Calculated properties

[r2SCAN meta-GGA] cubic NiY₄Zn (F4̄3m, No. 216): magnitude of CQ(Zn) = 2.53 MHz, highest pure quadrupole resonance frequency of zinc = 0.759 MHz